Simulation summary

crystal & space group & theory & remark & energy of mixing from CoAl and PtAl in the Pm-3m structure [meV/atom] \\
\hline
CoPtAl$_2$ intermetallic & P4/mmm & DFT (LDA) & doubtful: it includes the strain energy of another functional's geometry & 12.34 \\